[r2SCAN] NbV2O7 in Pa-3 (remark: the magnetic order is undecided): largest atom-resolved magnetic moment = 0.26 μ_B, magnetization = 0.06 T, unsigned degree of spin polarisation at E_F = 60 %, magnetic energy difference ΔE = E_other − E_FM (lowest-energy other order) = 4 meV per magnetic atom
[r2SCAN] B2Cr5 in Cmmm: average volume per atom = 10.2 A^3/atom